According to rev-vdW-DF2, AlFI2 adsorbed on Al-terminated Ni2Al3(10-11) has a shortest adsorbate-surface Al-Al bond length of 2.53 Å, a d_min(I–Al), adsorbate I to surface Al of 2.78 Å, an intra-adsorbate Al–F bond length of 1.67 Å and an intra-adsorbate Al–I bond length of 2.74 Å.
According to rev-vdW-DF2, AlCl3 adsorbed on the Al/Sc-terminated (111) surface of Al3Sc precovered with Al at 16.4 nm⁻² (supercell area of 1.16 nm²) (remark: the surface itself rearranges; an adsorbed state may be short-lived) has a shortest adsorbate-surface Al-Al bond length of 2.75 Å, a d_min(Cl–Al), adsorbate Cl to surface Al of 2.42 Å and a longest Al-Cl bond length in the adsorbate of 2.35 Å.